Calculated properties

formula & space group & case & method & lowest optical phonon at the zone centre (negative if imaginary) [cm⁻¹] \\
\hline
Ga6N5P & Cm & - & PET-MAD-S 1.6 (machine-learned potential) & 103.8 \\
4H-Cu & - & - & PET-OMat-S (machine-learned potential) & 75.92 \\
LuYTa$_{2}$O$_{8}$ (lutetium yttrium tantalum oxide) & C2 & - & PBEsol & 107.4 \\
CuAlTi$_{2}$O$_{6}$ (copper aluminum titanium oxide) & R3 & -2.25% isotropic strain within the (0001) plane & r2SCAN & 104.3 \\
Sr$_{4}$ScNbS$_{8}$ (strontium scandium niobium sulfide) & C2/m & - & MACE-MPA-0 (machine-learned potential) & -92.03 \\
ordered Ba$_{0.5}$Sr$_{0.5}$ZrO$_{3}$ & Amm2 & - & MACE-MPA-0 (machine-learned potential) & -38.91 \\
Ge$_{3}$C & Cm & - & GFN1-xTB (tight binding) & 41.66 \\
Zr$_{2}$HfCN$_{2}$ & I4/mmm & - & PET-OMat-S (machine-learned potential) & 151.8 \\
ordered Cd$_{0.5}$Zn$_{0.5}$In$_{2}$O$_{4}$ & F$\bar{4}$3m & - & SevenNet-l3i5 (machine-learned potential) & 76.80 \\
GaAlAsSb & R3m & +2.4% biaxial strain in the (0001) plane & PBEsol & 49.86 \\
L10 PtZn & - & +1% isotropic strain within the (001) plane & LDA & 168.5 \\
ZnSiO$_{3}$ & C2/m & uniaxial strain ∥ [010]: +3% & PBE & 68.01 \\
Mg2CdZn3O6 & R3 & - & PBEsol & 77.92 \\
MgZrS$_{3}$ (magnesium zirconium sulfide) & P1 & - & MACE-MPA-0 (machine-learned potential) & 50.99 \\
LaCuAl$_{3}$ intermetallic & I4mm & - & PBEsol & 113.0 \\
ZnSO$_{4}$ & F$\bar{4}$3m & 6 GPa & PET-OMat-S (machine-learned potential) & -177.6 \\